Calculations on tetragonal Fe1 Ga2 Pd9 (No. 123) with DFT (r2SCAN) yield an electronic density of states at the Fermi level N(E_F) of 0.72 per eV per atom.

With DFT (r2SCAN), we obtain for polarite (Pd₂PbBi) an electronic density of states at the Fermi level N(E_F) of 0.36 per eV per atom.

With DFT (r2SCAN), we obtain for orthorhombic Ag2 Mg4 Y1 (No. 65) an electronic density of states at the Fermi level N(E_F) of 0.48 per eV per atom.

Calculations on tetragonal Cu2 Ge2 Sc1 (No. 139) with DFT (r2SCAN) yield an electronic density of states at the Fermi level N(E_F) of 0.21 per eV per atom.